{"compound": "1T-RhTe2", "space_group": "P-3m1", "method": "r2SCAN+D4, with independent particles", "imaginary refractive index k of the film at 365 nm": 2.66, "365 nm refractive index (RI) of the film": 1.71}
{"compound": "BaYCuS3", "space_group": "Cmcm", "method": "r2SCANh", "high-frequency dielectric constant ε∞": 5.68, "frequency of the lowest-lying optic mode at the zone centre [1/cm]": 63, "highest optical phonon frequency for q → 0 including the nonanalytic term [1/cm]": 336}